Simulation summary

With PBEsol+D3(BJ), we obtain for substitutional fluorine on the oxygen site (next to 3 Bi) in MgBi₄O₈ in P1̄ (substitution level 1/16) (remark: doubtful: the moment doesn't fit the electron count, so bands are partly filled on this k-mesh) a total spin magnetic moment of the cell of 0.666 μ_B and a largest on-site spin moment of 0.107 μ_B.

Calculations on substitutional phosphorus on the sulfur site in Sn₃S₂Se₄ in P3̄m1 (substitution level 1/8) with r2SCAN+D3(BJ) yield a total spin magnetic moment of the cell of 1 μ_B and a largest on-site spin moment of 0.275 μ_B.

Calculations on substitutional potassium on the barium site in Ba₃NiO₄ in R3̄c (substitution level 1/12) with LDA+U yield a total spin magnetic moment of the cell of 8.998 μ_B and a largest on-site spin moment of 1.575 μ_B.

Calculations on substitutional arsenic on the sulfur site (site 2 of 3) in AlPS₃Se in P1 (substitution level 1/18) with r2SCAN+D3(BJ)-ATM yield a total spin magnetic moment of the cell of 1 μ_B and a largest on-site spin moment of 0.378 μ_B.

Calculations on substitutional tungsten on the aluminum site (4-fold site) in rhombohedral Al₄C₃ (substitution level 1/28) with DFT-PBEsol yield a total spin magnetic moment of the cell of 1 μ_B and a largest on-site spin moment of 0.355 μ_B.

Calculations on substitutional hafnium on the strontium site in NaCl-type SrO (substitution level 1/16) with SOGGA11 (remark: doubtful: the moment doesn't fit the electron count, so bands are partly filled on this k-mesh) yield a total spin magnetic moment of the cell of 0.518 μ_B and a largest on-site spin moment of 0.018 μ_B.

With DFT (LDA), we obtain for substitutional zinc on the indium site in Rb₂NaInI₄ in P2/m (substitution level 1/4) a total spin magnetic moment of the cell of 1 μ_B and a largest on-site spin moment of 0.450 μ_B.

Calculations on neutral oxygen at an interstitial site in Cs₂Pd₂CoS₄ in Fmmm (cell size N_atoms = 36) with DFT-PBEsol yield a total spin magnetic moment of the cell of 4 μ_B and a largest on-site spin moment of 0.974 μ_B.

With PBEsol+SOC, we obtain for a neutral Si vacancy (site 1 of 2) in SiO2 in Pmma (36-atom cell) a total spin magnetic moment of the cell of 3.999 μ_B, a largest on-site spin moment of 0.752 μ_B and a largest orbital moment magnitude on any atom of 0.010 μ_B.

With DFT-PBEsol, we obtain for a neutral zinc vacancy (site 6 of 7) in Zn₇S₂Te₅ in R3m (cell size N_atoms = 42) (remark: doubtful) a total spin magnetic moment of the cell of 0.418 μ_B and a largest on-site spin moment of 0.064 μ_B.

Calculations on substitutional chlorine on the sulfur site in Li₂CuAsS₄ in I4̄2m (substitution level 1/20) with DFT-r2SCAN yield a total spin magnetic moment of the cell of 1 μ_B and a largest on-site spin moment of 0.116 μ_B.

With DFT-PBEsol, we obtain for neutral hydrogen at an interstitial site in ordered Hg₀.₂Zn₀.₈S in I4̄ (cell size N_atoms = 30) a total spin magnetic moment of the cell of 0.926 μ_B and a largest on-site spin moment of 0.084 μ_B.